First-principles data

(110)-oriented BaMg₃ surface (space group Fm-3m, no. 225), 22.0 Å thick film by DFT-HSE06 -> vacuum work function 2.55 eV
Pt₅Ge₂ (space group C2/c, no. 15) by PET-MAD-S 1.6 (machine-learned potential) (remark: doubtful; without LO-TO splitting) -> ω_max(Γ) 242 1/cm
RbLaMo₂O₈ (space group P4/nnc, no. 126), point defect Vac(Mo) (q = 0), 24 atoms/cell by PBEsol+SOC (remark: doubtful) -> calculated maximum bandgap in the neighbourhood of the Fermi energy 2.080 eV
Ti₂AlC (space group R3m, no. 160), point defect Zr(Ti) (site 1 of 2), 1 out of 14 by PET-MAD-S 1.6 (machine-learned potential) -> ΔE_sub 0.39 eV